Computed values

- NbTaTiN3 (space group Pmm2), [001] axis strained by +2%, remaining dimensions unchanged: PET-MAD-S 1.6 (machine-learned potential) energy relative to the unstrained cell 6.898 meV/atom, uniaxial stress, positive in tension 10.37 GPa
- SnSiO4 (space group I4_1md), (001)-plane biaxial strain: -1.2%: rigid-ion Morse (force field) energy relative to the unstrained cell 3.753 meV/atom, mean in-plane stress, positive in tension -4.976 GPa
- sodium zinc orthosilicate (space group Pc), (001)-plane biaxial strain: -2.4%: DFT-r2SCAN energy relative to the unstrained cell 3.639 meV/atom, mean in-plane stress, positive in tension -1.754 GPa
- AuCu3Sn4 (space group P2/m), +1.5% uniaxial strain along [100]: SevenNet-l3i5 (machine-learned potential) energy relative to the unstrained cell 1.004 meV/atom, uniaxial stress, positive in tension 1.041 GPa
- Ti2Ba3O7 (space group Fmm2), (001)-plane biaxial strain: +2%, cell clamped out of plane: DFT-PBEsol energy relative to the unstrained cell 8.803 meV/atom, mean in-plane stress, positive in tension 5.018 GPa
- Ga6WZr (space group C2/m), (010)-plane biaxial strain: +2%: MACE-MPA-0 (machine-learned potential) energy relative to the unstrained cell 5.675 meV/atom, mean in-plane stress, positive in tension 2.720 GPa
- Bi2AuAgK4 (space group C2/m), (100)-plane biaxial strain: -0.5%: SevenNet-0 (machine-learned potential) energy relative to the unstrained cell 0.125 meV/atom, mean in-plane stress, positive in tension -0.112 GPa
- orthorhombic distrontium silicide (space group Pnma), (010)-plane biaxial strain: +0.75%: PET-MAD-S 1.6 (machine-learned potential) energy relative to the unstrained cell 0.659 meV/atom, mean in-plane stress, positive in tension 0.436 GPa
- ZnCd2MgO4 (space group P3m1), (0001)-plane biaxial strain: -1.5%: MACE-MPA-0+D3(BJ) (machine-learned potential) energy relative to the unstrained cell 2.732 meV/atom, mean in-plane stress, positive in tension -2.099 GPa
- Pb4SSe2Te (space group Cm), (100)-plane biaxial strain: -0.75%: MACE-MPA-0 (machine-learned potential) energy relative to the unstrained cell 0.618 meV/atom, mean in-plane stress, positive in tension -0.430 GPa
- Nb2Pd3Se8 (space group Pbam), (010)-plane biaxial strain: -1.2%: MACE-MPA-0+D3(BJ) (machine-learned potential) energy relative to the unstrained cell 1.719 meV/atom, mean in-plane stress, positive in tension -1.073 GPa
- Ga3Al3N4As2 (space group Pmm2), +1% uniaxial strain along [010]: PET-MAD-S 1.6 (machine-learned potential) energy relative to the unstrained cell 0.649 meV/atom, uniaxial stress, positive in tension 1.498 GPa
- Al2NiNb (space group I-4m2), +1% strain applied along the [100] axis: MACE-MPA-0 (machine-learned potential) energy relative to the unstrained cell 0.048 meV/atom, uniaxial stress, positive in tension 0.112 GPa
- Ni2Pt4Ge3 (space group Amm2), +0.5% strain applied along the [001] axis: DFT-PBEsol energy relative to the unstrained cell 0.107 meV/atom, uniaxial stress, positive in tension 0.401 GPa
- W6Ag (space group Fmmm), -0.8% biaxial strain in the (100) plane: PET-OMAD-S (machine-learned potential) energy relative to the unstrained cell 2.084 meV/atom, mean in-plane stress, positive in tension -2.700 GPa
- niobium arsenide (space group I4_1md), (100)-plane biaxial strain: -3%: DFT-PBE energy relative to the unstrained cell 24.39 meV/atom, mean in-plane stress, positive in tension -7.541 GPa
- SnAuAg (space group I4/mmm), -1.5% strain applied along the [110] axis: MACE-MPA-0 (machine-learned potential) energy relative to the unstrained cell 0.987 meV/atom, uniaxial stress, positive in tension -1.018 GPa
- Co3Y (space group R-3m), (0001)-plane biaxial strain: -2.4%: DFT-PBEsol (remark: doubtful) energy relative to the unstrained cell 11.71 meV/atom
- tetragonal strontium magnesium tungstate, (001)-plane biaxial strain: +2%, cell clamped out of plane: DFT-PBE energy relative to the unstrained cell 8.544 meV/atom, mean in-plane stress, positive in tension 5.097 GPa
- Ge2BiSb3Te8 (space group Pm), +6.75% [100]/[010] shear strain: DFT-r2SCAN energy relative to the unstrained cell 6.664 meV/atom, shear stress 0.841 GPa
- SnSi7 (space group Cm), +1.5% uniaxial strain along [100]: DFT-PBEsol energy relative to the unstrained cell 1.971 meV/atom, uniaxial stress, positive in tension 1.964 GPa
- ZnMgO2 (space group R-3m), (0001)-plane biaxial strain: -4.5%, cell clamped out of plane: MACE-MPA-0 (machine-learned potential) energy relative to the unstrained cell 53.13 meV/atom, mean in-plane stress, positive in tension -20.80 GPa
- γ-Zn3P2O8 (space group P2_1/c), +3% [001]/[010] shear strain: PET-OMat-S (machine-learned potential) energy relative to the unstrained cell 1.077 meV/atom, shear stress 0.871 GPa
- Na2KCl3 (space group Immm), +3% strain applied along the [100] axis: DFT-PBEsol energy relative to the unstrained cell 1.562 meV/atom, uniaxial stress, positive in tension 0.851 GPa